Simulation summary

| formula | system | method | remark | Cl 2p3/2 core-level shift (CLS) from the line of Cl bound to B in gas-phase BCl3 [eV] |
|---|---|---|---|---|
| amorphous HfO2 with 6.7 OH groups/nm² | Cl atom (bonded to B, and to Hf of the surface) of intact adsorbed BCl3, adsorbate coverage of 0.84 per nm² | PBEsol ΔSCF on r²SCAN+rVV10 geometries | not checked against measurements; one small patch, and a learned potential made the glass; a bond of the surface opens | -3.32 |